crystal & symmetry & case & theory & remark & result \\
\hline
HNMe2 adsorbed on Si(110), with one H on each top Si atom & - & adsorbed without dissociation, 0.80/nm² & r2SCAN+rVV10 & - & q_ads (Bader, net) 0.02 e; change in vacuum level on adsorption -0.42 eV \\
GaAs & - & Li interstitial defect (Li_i), in the lowest-energy configuration along its migration path & DFT-HSE06 & a rival form or path lies close; the same calculation in r2SCAN missed its lab check & one third of the trace of the isotropic elastic dipole tensor, Tr(P)/3, in the +1 charge state with the Fermi energy at the valence-band edge (positive if the defect expands the lattice) 4.1 eV \\
Si2N2O & Cmc21 & H interstitial defect (H_i), total magnetic moment 0 μB for q = +1 and 1 μB for q = 0 & DFT-r2SCAN & a lower electronic state was found; one charge is never the lowest (negative U); such values missed their lab check & relaxation energy in charge state +1, from the equilibrium geometry of charge state 0 4.36 eV \\
Si at the Σ3 (112)[1-10] symmetric tilt grain boundary in bcc Mo & - & one solute atom per 0.73 nm² & DFT-PBEsol & the same calculation in r2SCAN missed its lab check & min E_seg vs. substitutional solute in bulk Mo (E_seg < 0: segregation favored) -0.15 eV \\
loss of S⁻ from IrS2 on gas-phase electron attachment to leave neutral IrS & - & - & r2SCAN-D4//ωB97X-D3(BJ) & not checked against measurements & thermochemical reaction threshold ΔE(0 K) 2.30 eV \\
an O vacancy near the interface of nitrided SiO2 on the polar faces of 4H-SiC & - & 4.3 Å into the amorphous SiO2 from interface 2, the C face, (000-1), of 4H-SiC against nitrided SiO2, at a site bonded to 2 Si & HISS & one site in one model; one charge is only metastable; the same calculation in HSE06 missed its lab check & Et − Ev (+1/0), 4H-SiC -0.32 eV \\
amorphous Ga-Zn oxide (Ga:Zn = 2:1) & - & Ga atom (bonded to 5 O; to 4 O without the defect; 2.67 Å from the defect) at interstitial H (charge +1; as a hydroxyl; nearest metals Zn at 2.2 Å, Zn at 2.4 Å, Zn at 2.5 Å, Ga at 2.7 Å and Zn at 2.9 Å) & LAK on r2SCAN geometries & such values missed their lab check; a learned potential made the glass & ⁷¹Ga C_Q 14.5 MHz \\
perovskite (SrTiO3)_4 containing 1 Sr-site La and 1 Ti-site Al & - & lowest-energy arrangement identified, (001) epitaxial film, biaxial misfit strain 0%, P1, apc ≤ bpc & DFT (LDA) & the same calculation in r2SCAN+rVV10 missed its lab check; for one orientation of the dopants; the cell is polar, so this may be a frozen ferroelectric's response; r2SCAN+rVV10 missed a lab check of how strain shifts anatase's soft mode; omits the quantum motion that keeps real SrTiO3 non-polar & polar soft-mode frequency ωSM along a 92 cm^-1; soft phonon frequency for polarization along b 100 cm^-1; soft-mode frequency along the c axis 172 cm^-1; relative contribution of the soft mode to the lattice dielectric constant along a 0.21; soft-mode fraction of the ionic dielectric constant along b 0.31; relative weight of the soft mode in the phonon part of the permittivity (E ∥ c) 0.38 \\